DFT results

1. PbCdS2 (space group P3m1), at 2 GPa: PBE cell volume per atom 29 Å³/atom
2. WSSe (space group R3m): PET-MAD-S 1.6+D3(BJ) (machine-learned potential) cell volume per atom 19 Å³/atom
3. CdZnS2 (space group P-4m2), uniaxially strained by -4.5% along [100]: MACE-MPA-0 (machine-learned potential) cell volume per atom 23 Å³/atom
4. MnVO4 (space group Cmcm): MACE-MPA-0 (machine-learned potential) (remark: doubtful: it relaxed to a cell whose proportions differ from the given one's by over 8%) cell volume per atom 13 Å³/atom